Calculated properties

Compound  Symmetry  Theory  ΔHf [eV per atom]  measured
LaBiOSe2  P4/nmm  optB86b-vdW  -1.81  -
barium lanthanum iridium germanide BaLaIr4Ge4  P4/mmm  r2SCAN  -0.76  -
cubic La2O3  Ia-3  r2SCAN  -3.68  La2O3 (A-type, P-3m1): formation enthalpy -1794 kJ/mol
intermetallic Ti3MoGa2  P-3m1  PBEsol  -0.48  -